| compound | symmetry | functional | result |
|---|---|---|---|
| La8RuRh3 intermetallic | C222 | r²SCAN | electron occupation of the 5d subshell per lanthanum atom 2.0; La 5d-band center vs. E_F (occupied states) -1.80 eV; electron occupation of the 4f subshell per lanthanum atom 0.2; La 4f-band center vs. E_F (occupied states) -2.07 eV; electron occupation of the 4d subshell per ruthenium atom 7.4; Ru 4d-band center vs. E_F (occupied states) -2.15 eV |
| Li4OsO5 (lithium osmium oxide) | I4/m | r²SCAN | magnitude of the spin contribution to the osmium magnetic moment in the presence of SOC 0.68 Bohr magnetons |
| Na5CuO2Se | P4/mmm | HSE | calculated band-gap energy 2.90 eV |
| KCuBr2 (potassium copper bromide) | Cmcm | r2SCAN+rVV10 | E_f -1.14 eV/atom |
| La4AsTe2S | P2/m | r2SCAN+rVV10 | S 3p contribution to N(E_F) in states per eV per S atom 0.035 |
| Ca5Ge3O | I4/mcm | r²SCAN | electronic DOS at the Fermi energy 0.10 per eV per atom |
| Nb6W | R-3 | r²SCAN | E_f -0.01 eV/atom |
| BaCl2F8 | I-4 | r²SCAN | E_f -1.65 eV/atom |
| Zr3Pd2Cu intermetallic | P4/mmm | r²SCAN | ħω_p 4.76 eV; RMS Fermi velocity 3.90 ×10⁵ m/s; electrical resistivity times electron MFP 9.44 ×10⁻¹⁶ Ω m² |
| RbCaBr2Cl | P4/mbm | HSE | calculated band-gap energy 5.93 eV |
| LaCu2Sb2O4Te2 | I4/mmm | r2SCAN+rVV10 | wavelength of the dip in reflectivity 560 nm; dip reflectance 23 % |
| FePt6Ga | P4/mmm | r²SCAN | elastic modulus c11 328 GPa; elastic modulus c12 204 GPa; elastic modulus c13 200 GPa; elastic modulus c33 330 GPa; elastic modulus c44 96.2 GPa; elastic modulus c66 107 GPa |